DFT results

With RPBE//rev-vdW-DF2, we obtain for H₂O/Rh(111) (methylcyclopentadienyl precoverage 1.9 nm⁻²) (surface cell area 1.57 nm²) (remark: the same calculation in rev-vdW-DF2 missed its lab check on clean surfaces) an adsorption energy ΔE_ads (exothermic negative) of -0.11 eV.
Calculations on N₂O* decomposition to N₂* and O* on the (110) face of molybdenum carrying 2.3 acetylacetonate groups per square nanometer (1.75 nm² cell, acac: acetylacetonate) with harmonic transition-state theory on r2SCAN+rVV10//rev-vdW-DF2 (remark: the same calculation in rev-vdW-DF2 missed its lab check on clean surfaces' barriers; the layer has a lower arrangement that the search missed; the layer rearranges into a higher form than its reference, and a lower one may exist) yield a log10 γ (reaction probability per gas-phase collision with the surface, no blocking by the layer, 300 °C) of 0.0.
With r2SCAN ΔSCF on r2SCAN+rVV10 geometries, we obtain for a C atom (in C8H19HfN2O2; bonded to 2 O and C) of the adsorbed product of the step O-Hf(NEtMe)3* + AcOH → O-Hf(NEtMe)2(OAc)* + HNEtMe (earlier: Hf(NEtMe)4 binds at O-H and loses NEtMe as HNEtMe) on α-cristobalite SiO2(101) with 4.9 single silanols per nm² (coverage 0.61 per nm²) (remark: its lab check passed, but had no case like this; the product may have lower forms; less sure, as electrons probably drifted into a level that the hole pulls down) a C 1s core-level binding energy (CLBE, from the surface's pre-adsorption vacuum level, aligned to one measured peak) of 294.00 eV.
Calculations on Rh on In's site in bixbyite In2O3 [Ia-3] (charge +2, spin 1, on the In site with 6 O at a mean 2.18 Å, about Ci symmetry, nucleus: Rh with 6 O at 1.87 to 2.03 Å, part of the defect and with the most spin) with HSE06 (remark: transition-metal guests' couplings missed their lab check; the orbital term is left out, and may be large) yield an A_iso(¹⁰³Rh) of 34.8 MHz and an anisotropic ¹⁰³Rh hyperfine constant b (A∥ = a + 2b) of -10.4 MHz.
Calculations on an isolated HfO₂(100) slab of 8 cation layers cleaved from the bulk polar orthorhombic Pmn21 phase (planes indexed using lattice constants 3.4, 5.1, 3.8 Å, after adsorption of 2 H₂O on each face of the 39 Å² cell) with r2SCAN+rVV10 (remark: not checked against measurements) yield a relative energy ΔE taking the bulk m-phase (P21/c) and isolated H₂O at 0 K as zero of 240.4 meV per cation and a relative energy of the parent bulk polymorph, referenced to bulk monoclinic P21/c of 109.9 meV per cation.
Calculations on a single V adatom on the Cu(110) surface with RPBE (remark: the same calculation in r2SCAN+rVV10 missed its lab check on metal adatoms; the adatom is metastable, as it's lower once it enters or rearranges the surface) yield an atomic adsorption energy with respect to the isolated atom (negative means binding) of -3.072 eV.
Calculations on a gallium–hydrogen defect pair (Ga_Ti–Hᵢ) in rutile TiO₂ (charge -1, spin 1/2, about C1 symmetry, nucleus: Ti with 6 O at 1.86 to 2.05 Å, 2.88 Å from the atom with the most spin) with HSE06 (remark: hardly checked against measurements for such a metal; much of the isotropic part may be the PAW potential's error; the orbital term is left out, and may be large) yield a ⁴⁷Ti isotropic hyperfine coupling constant of 1.28 MHz.
With r2SCAN, we obtain for TiSi₂ [#180] (C40-type, sheared along [1̄21̄3̄] on the (112̄1) plane, remaining stresses relaxed to zero) an energy increase ΔE relative to the unsheared crystal at 21% shear strain of 183.2 meV atom⁻¹, an energy increase ΔE relative to the unsheared crystal at 24.5% shear strain of 234.0 meV atom⁻¹, an energy increase ΔE relative to the unsheared crystal at 26.2% shear strain of 260.1 meV atom⁻¹ and an energy increase ΔE relative to the unsheared crystal at 28% shear strain of 286.3 meV atom⁻¹.